formula  space group  case  functional  remark  result  measured
MoGdSr₂O₆  P2₁/c  -  PBE+U  -  cell length a 5.900 Å; lattice parameter b 6.006 Å; cell length c 10.10 Å; angle β between the conventional lattice vectors a and c 125.4 deg  -
LaAs3O8  Cm  -  LAK  doubtful: it includes the strain energy of another functional's geometry  E_f -1.75 eV atom⁻¹  -
NiCo₂Fe  P4/mmm  -  RPBE  -  magnetization M 1.58 μB/atom  -
Hg₂As₃I  C2/c  -  DFT-PBE  -  CBM effective mass 0.14 m₀  -
TaLiF₃  R3̄  -  LDA+U  doubtful  CBM effective mass 0.22 m₀  -
ordered Ba₀.₅Sr₀.₅Cd₅  P6/mmm  -  PET-OMAD-S (machine-learned potential)  -  E_f -0.25 eV atom⁻¹  -
Ca₂SrF₆  I4/mmm  biaxially strained by +2% in the (001) plane  DFT-PBE  -  atomic volume 15.3 Å³/atom  -
V₂O₅  I4/mmm  at 1.5 gigapascals  DFT-PBE  -  cell length a 4.971 Å; cell length c 8.745 Å; density 2.795 g/cc; mean nearest-neighbour (NN) spacing 1.786 Å; average distance from the V site to its 5 nearest neighbors 1.799 Å  V2O5 (shcherbinaite, Pmmn) at ambient pressure: density = 3.36 g/cm³ (synthetic)
InMo₂Zr₂Te₈  Imm2  biaxially strained by +0.5% in the (001) plane  MACE-MPA-0 (machine-learned potential)  -  atomic volume 28.9 Å³/atom  -
ordered Ga₀.₅Al₀.₅As₀.₅Sb₀.₅  R3m  -  DFT-PBEsol  -  harmonic mean of the directional hole effective masses 0.110 m₀  -
Pt₂Ge  P6₃/mmc  -  DFT-PBEsol  doubtful: it relaxed to a cell whose proportions differ from the given one's by over 8%  average DOS within approximately ±0.2 eV of the Fermi level 0.704 states/eV per atom  -
ordered Hf₀.₅Zr₀.₅N  Pmma  biaxially strained by -1.2% in the (010) plane  DFT-r2SCAN  -  theoretical band gap 0.00 eV  -